- Nb3TaN4 [Imm2, #44], Va_N⁰ defect (next to 5 Nb and 1 Ta), 32-atom supercell, referenced to the pure elements: PBEsol formation enthalpy 3.14 eV
- zincblende indium bismuthide, Pb_In defect, 1/16 substitution: PBEsol cell parameter a 6.725 Å, average nearest-neighbor distance at the 4-coordinate dopant site 3.017 Å, per-atom volume change ΔV/V0 1.081 %
- Cu3Ba2LuO6 (101) [P4/mmm, #123], 3.6 Å thick: r2SCAN specific surface energy 0.99 J/m2
- Ga3AlN3P [P3m1]: r2SCAN N(E) within ~0.4 eV of EF 0.051 states/eV per atom
- WSTe [R3m, #160], two-dimensional (2D) nanosheet, 2L: PBE (remark: doubtful) VBM depth below vacuum 3.19 eV
- Zr2Hf3N5 [Immm, #71], C_N defect (site 3 of 3), 10% C-doped: PBEsol N(E) within ~0.4 eV of EF 0.293 states/eV per atom
- MoWTe4 [C2/m, #12], two-dimensional (2D) nanosheet, 1 ML: LDA (remark: doubtful: it includes the strain energy of another functional's geometry) ΔHf -0.03 eV per atom
- fcc metallic rhodium (111), 11.1 Å thick: PBE N(E) within ~0.2 eV of EF 1.648 states/eV per atom